Calculated properties

AlIrV6 [Pm-3], neutral vanadium-on-Ir antisite, 32-site supercell, all Δμ = 0 relative to the elemental phases by PET-OMAD-S (machine-learned potential) -> ΔEf 2.36 eV
Pt5In [C2/m] by r2SCAN-L -> DOS near EF (about ±0.2 eV) 0.912 states/eV per atom
TbTlSe2 [R-3m], (11-20) surface, 6.2 Å film by DFT-PBEsol -> mean distance to the closest neighbouring atom 2.862 Å, slab thickness between the outermost nuclei 4.224 Å, shortest interatomic distance 2.726 Å
Pt2GdGe2 [P4/nmm], neutral Pt vacancy (V_Pt) (4-fold site), 30-site supercell, all Δμ = 0 relative to the elemental phases by DFT-r2SCAN (remark: doubtful: it includes the strain energy of another functional's geometry) -> ΔEf 1.26 eV